With r2SCAN-D4/SMD//B3LYP-D4, we obtain for the breaking of the germanium-hydrogen bond in Ge(SiH$_3$)$_2$F-H (a molecular model of SiGe) by the F⁻ ion in water (3 extra explicit H2O, [etchant] = 1 M, associative pathway) (remark: this method missed its lab check) a ΔG of the reactant complex vs. separated reactants (25 °C) of 26.9 kJ mol⁻¹, a relative Gibbs free energy of TS1 (Ge-O bond forming and 2 H transfers, 25 °C, separated reactants set to zero) of 50.9 kJ mol⁻¹, a G$_{rel}$ of the intermediate (adduct, 25 °C, separated reactants as reference) of 34.2 kJ mol⁻¹, a Gibbs energy of the second transition state relative to the separated reactants (Ge-F forms, Ge-H breaks and 2 H transfers, 25 °C) of 126.4 kJ/mol and a relative Gibbs energy of the post-reaction complex (25 °C, separated reactants as zero) of -2.3 kJ mol⁻¹.
With RPBE//rev-vdW-DF2, we obtain for the elementary step COOH* + * → CO$_2$* + H* on C54-TiSi$_2$(111) with Si termination (remark: not checked against measurements) a surface reaction energy ΔE, each adsorbate in its own cell of -0.62 eV.
Calculations on the aqueous cleavage of the Ge-Ge bond of GeH(GeH3)F-GeH3 (a cluster model of germanium) by F⁻ (3 further explicit waters, etchant at 1 mol/L, associative path) with ωB97M-V/C-PCM//B3LYP-D4 (remark: this method missed its lab check) yield a ΔG of the reactant complex vs. separated reactants (25 °C) of 47.4 kJ mol⁻¹, a ΔG of the first intermediate (adduct) vs. separated reactants at 25 °C of 13.1 kJ mol⁻¹, a G$_{rel}$ of the 3rd TS (H transfer, T = 25 °C, zero at separated reactants) of 110.4 kJ mol⁻¹ and a relative Gibbs energy of the post-reaction complex (25 °C, separated reactants as zero) of 5.3 kJ mol⁻¹.
With rev-vdW-DF2//r2SCAN+rVV10, we obtain for the reaction [C2H3O2]* + Hf(MeCp)2Me(OMe) → Me* + [C2H3O2]Hf(MeCp)2(OMe)* (Hf(MeCp)2Me(OMe) = methoxo(methyl)bis(methylcyclopentadienyl)hafnium) at a full inhibitor layer of acetic acid (bound by AcOH → C2H3O2* + ½ H2; 6.7 per nm²), less one molecule per cell, on clean copper (111) surface (in-plane cell area 1.48 nm²) (remark: not checked against measurements; an unconfirmed saddle) a transition-state level, with the zero of energy at the separated reactants of 0.92 eV and an activation barrier relative to the adsorbed state of 1.50 eV.
Calculations on a 4-atom In cluster on the bare (001) surface of tetragonal, β-Mo$_2$N-type W$_2$N (without surface reaction) with RPBE (remark: the same calculation in r2SCAN+rVV10 missed its lab check; the surface is metastable, as it has a lower form) yield an energy of the heaped or upright form less the flat-lying form of 0.50 eV.
Calculations on Heusler GaNi$_2$Sc ((110)-oriented single crystal, current in the (110) plane at 90° to [1-10], completely diffuse boundary scattering at the surfaces) with r2SCAN + a Boltzmann size-effect model (remark: not checked against measurements; its bulk resistivity comes from a calculation that missed its lab check) yield an electrical resistivity at T = 295 K for a square cross-section interconnect line with 5 nm width of 32.1 μΩ-cm, an electrical resistivity at T = 295 K for a square cross-section interconnect line with 10 nm width of 27.0 μΩ-cm and an electrical resistivity at T = 295 K for a square cross-section interconnect line with 20 nm width of 24.4 μΩ-cm.
Calculations on the reaction of HCl with Si(OH)$_3$–OSiH$_3$ (model compound for SiO$_2$) that cleaves the Si–O linkage in aqueous solution (extra explicit H2O: 3, etchant: 1 mol/L, preassociated, mechanism: associative) with r2SCAN-D4/SMD//B3LYP-D4 (remark: this method missed its lab check) yield a ΔG of the reactant complex vs. separated reactants (25 °C) of 10.8 kJ mol⁻¹, a relative Gibbs free energy of TS1 (Si-Cl bond forming and 2 H transfers, 25 °C, separated reactants set to zero) of 83.3 kJ mol⁻¹, a Gibbs energy of the Si–O cleavage transition state (TS2) at 25 °C measured from the reactants at infinite separation of 94.2 kJ mol⁻¹ and a relative Gibbs energy of the post-reaction complex (25 °C, separated reactants as zero) of 56.3 kJ mol⁻¹.
With scalar-relativistic MP2, we obtain for the potassium–tungsten neutral-atom pair in isolation (most stable electronic state found, E = 0 for the dissociated atoms) (remark: not checked against measurements) a pair potential V(r) at r = 0.45 Å of 2606.3 eV, a pair potential V(r) at r = 0.5 Å of 1867.7 eV, a pair potential V(r) at r = 0.6 Å of 1029.8 eV, a pair potential V(r) at r = 0.7 Å of 605.8 eV, a pair potential V(r) at r = 0.8 Å of 364.9 eV and a pair potential V(r) at r = 0.9 Å of 224.3 eV.
Calculations on H2 adsorbed on a full inhibitor layer of methanesulfonic acid (bound by MeSO3H + NH2* → CH3SO3* + NH3; 3.4 per nm²) on amorphous Si3N4 with 4.3 NH2 and 4.3 NH per nm² (1.16 nm² cell) with r2SCAN+rVV10 (remark: one patch of a glass that a learned potential made; the slab has a lower form) yield a minimum interatomic distance between H of the adsorbed molecule and O of the substrate surface of 2.65 Å and a net Bader charge on the adsorbed molecule of 0.00 e.
Calculations on attack by H$_2$O$_2$, with retention of its O–O bond, that ruptures the W–O bond of a WO$_2$(OH)-OWO$_2$OH cluster representing WO$_3$ in aqueous medium (3 additional explicit H₂O, etchant at 1 mol L⁻¹, path starting with binding of the new group at the metal center) with ωB97M-V/SMD//B3LYP-D4 (remark: this method missed its lab check; a lower path may exist; the metal has fewer neighbors than in many solids, so may react far more easily than its film; the metal may hold too few waters; ωB97M-V's barriers on metals are below measured ones; forms with a further bridge, which can be much lower, were left out) yield an activation free energy at 25 °C (largest rise from the reactants or any earlier minimum) of 66.3 kJ mol⁻¹ and a log10 of the pseudo-first-order Eyring rate constant per bond in s⁻¹ at 25 °C and 1 mol/L etchant of 1.2.
With transition-state theory on r2SCAN+rVV10, we obtain for the reaction Si-C + HBr → Si-Br + H-C of one molecule with one Si-C bond in hydrogenated amorphous silicon carbonitride (SiCN:H) with 39% H (modelled as Si36N22C28H54) (at one 1.87 Å bond picked as typical, with the attacked Si bonded to 1 N and 3 C, and the leaving C to 2 H and 2 Si at angles of 105°, 113° and 117° to the bond) (remark: not checked against measurements; the glass is a bond-switching model; other bonds change too; the highest of 2 saddles; no tunnelling or back reaction) a common logarithm of the preexponential factor A in s⁻¹ (T = 900 °C, zero-point contribution included) of 11.2.
Calculations on the reaction HfCp(NMe2)3 → Hf(C5H5)(NMe2)2* + NMe2* (HfCp(NMe2)3 = (cyclopentadienyl)tris(dimethylamido)hafnium) at a full inhibitor layer of benzaldehyde (bound by benzaldehyde → C7H5O* + ½ H2; 2.5 per nm²) on clean ruthenium (0001) surface (supercell area 1.57 nm², p$_{gas}$ = 10 Pa) with transition-state theory on optB88-vdW//r2SCAN+rVV10 (remark: not checked against measurements; no saddle was found; the inhibitors move aside, over an unknown barrier; the product can fall back, so it assumes a further step that takes 1 s; the products lie above the transition state; with estimated vibrations) yield a log10 of net reaction events per site per second at 150 °C, disregarding competing reactions of -30.3, a log10 of net reaction events per site per second at 250 °C, disregarding competing reactions of -28.5 and a log10 of net reaction events per site per second at 350 °C, disregarding competing reactions of -27.2.
With B2GP-PLYP-D3(BJ)//ωB97X-D3(BJ), we obtain for POCl⁻ formation by electron attachment to gas-phase PO$_2$Cl with loss of a neutral oxygen atom (remark: not checked against measurements) a 0 K thermochemical limit for the reaction of 3.47 eV.
Calculations on an O atom (bonded to 1 H at 0.97 Å, 1 Al at 1.94 Å and 1 Ga at 1.95 Å; bonded to the added H; 0.8 Å into the amorphous InGaZnO4 from the interface) at a Ga vacancy with added 2 H (charge +1; 2.0 Å into the amorphous InGaZnO4 from the interface) in a stack of amorphous Al2O3 on amorphous InGaZnO4 with r2SCAN ΔSCF on HSE06 geometries (remark: atoms' shifts narrowly missed their lab check; one small model of the interface; includes a wider rearrangement of the stack; a lower structure may be missing) yield an E$_B$ − ⟨E$_B$⟩ for O 1s (average taken inside the amorphous InGaZnO$_4$ without the defect) of 1.38 eV.
Calculations on the Se$_{\mathrm{Si}}$–V$_{\mathrm{Si}}$ pair in diamond cubic Si (M$_{tot}$ = 1 μ_B at q = +1, M$_{tot}$ = 2 μ_B at q = 0) with DFT-HSE06 (remark: the spin is unsure; such values missed their lab check) yield a relaxation energy in charge state +1, from the equilibrium geometry of charge state 0 of 0.23 eV, a Huang–Rhys factor in charge state +1, starting from the geometry of charge state 0 of 16, an effective vibrational energy ħΩ of the charge +1 state along the +1/0 configuration coordinate of 14 meV, a relaxation energy in charge state 0, from the equilibrium geometry of charge state +1 of 0.26 eV, a Huang–Rhys factor in charge state 0, starting from the geometry of charge state +1 of 18 and an effective vibrational energy ħΩ of the charge 0 state along the +1/0 configuration coordinate of 14 meV.
With LAK on r2SCAN geometries, we obtain for an In atom (neighbours O at 2.04, 2.10, 2.13 and 2.25 Å; nearest metal In at 3.13 Å; 3.85 Å from the defect) at an O vacancy (charge +2; the missing O was bonded to 4 In; nearest metals In at 2.1 Å, In at 2.2 Å, In at 2.3 Å, In at 2.7 Å and In at 3.5 Å) in amorphous In$_2$O$_3$ (remark: such values missed their lab check, which had only other elements; a learned potential made the glass; the structure isn't a minimum in HSE06; includes a lasting rearrangement of the glass) a ¹¹⁵In quadrupolar coupling constant C_Q of -360 MHz and a quadrupolar asymmetry of 0.77.
Calculations on an O atom (bonded to 1 In, 1 Ga and 1 Zn at 1.84 to 2.05 Å) in amorphous InGaZnO_x (In/Ga/Zn molar ratio 1/2/1) (pristine structure from quench run 2) with DFT-r2SCAN (remark: such values missed their lab check; a learned potential made the glass) yield a ¹⁷O quadrupolar coupling constant C_Q of 5.61 MHz and a quadrupolar asymmetry of 0.54.
With B3LYP-D4/C-PCM with no outer waters, we obtain for aqueous [TeCl(OH)3(H2O)2] (distorted octahedral, singlet) an O-H bond distance (most positive H) of 0.971 Å, a vibrational zero-point energy of 228.3 kJ mol⁻¹ and a number of atoms coordinated to Te of 6.
Calculations on a freestanding (010)-oriented antipolar Pbca HfO$_2$ thin film with a thickness of 2 cation layers (indexed with a = 10.0 Å, b = 5.2 Å, c = 5.0 Å, no adsorbates) with r2SCAN on r2SCAN+rVV10 geometries (remark: not checked against measurements) yield a parent bulk phase energy with the monoclinic (P21/c) bulk set to zero of 44.1 meV per cation.
Calculations on the reaction O-H* + O-Hf(NMe2)3* → (O)2Hf(NMe2)2* + HNMe2 (later ligand exchange; following O-H* + Hf(NMe2)4 → O-Hf(NMe2)3* + HNMe2; the grafted Hf is bonded to one O and one OH of the surface) on amorphous Ta2O5 with 4.7 OH per nm² (1.27 nm² cell) with r2SCAN+rVV10 (remark: not checked against measurements; one patch of a glass that a learned potential made) yield a desorption energy of the gaseous product of 1.82 eV.
With rev-vdW-DF2, we obtain for the reaction Mo(N(CH3)2)2* + H* → Mo(N(CH3)2)* + HN(CH3)2* on Si-terminated Mo3Si(110) (remark: the saddle is only one stage's, and another may be higher; DFT didn't follow the whole path) a Mo-N bond length in the transition state (breaking bond) of 2.05 Å, a transition-state N–H distance for the bond being formed of 1.54 Å, an abs(ν$_{imag}$) at the TS, rigid slab of 1089 1/cm, a Bader charge on the adsorbate in the transition state (net) of 0.15 e and a ZPE correction to E$_a$,fwd of -0.12 eV.
Calculations on magnesium- and silicon-codoped wurtzite Al$_{0.67}$Sc$_{0.33}$N, with 4.17% and 4.17% of cation sites occupied, respectively (0 GPa, Al$_{28}$Sc$_{16}$Si$_2$Mg$_2$N$_{48}$ quasirandom supercell, single configuration) with DFT-HSE06 yield a √(C$_{33}$^D/ρ) of 8.76 km/s.
Calculations on perovskite BaTiO3 ((001) film clamped to the lattice of SrVO3, space group P4mm, pseudocubic axes a ≤ b) with DFT-PBEsol (remark: not checked against measurements) yield a mean Ti polar displacement ⟨u$_a$⟩ of 0.000 Å, an average b-axis polar displacement of titanium atoms of 0.000 Å and an average c-axis polar displacement of titanium atoms of 0.320 Å.
Calculations on the P21/c monoclinic phase of ZrO$_2$ with Y dopants at 6.25% of cation sites and charge-neutralizing O vacancies at 1.56% of sites (in-plane lattice fixed to the polar phase's (001) plane at +2% biaxial strain, most stable orientation of this phase, one Zr$_{30}$Y$_2$O$_{63}$ special quasirandom structure) with DFT (LDA) (remark: not checked against measurements) yield a mean static k value at fixed strain of 18.9, a low-frequency clamped dielectric constant normal to the film, long and twofold axes in-plane of 21.2, a one third of the trace of the optical dielectric tensor of 5.17, a minimum principal value of the static relative permittivity tensor at fixed strain of 16.4, a median principal value of the static relative permittivity tensor, constant strain of 19.2 and a largest eigenvalue of the static dielectric tensor at fixed strain of 21.2.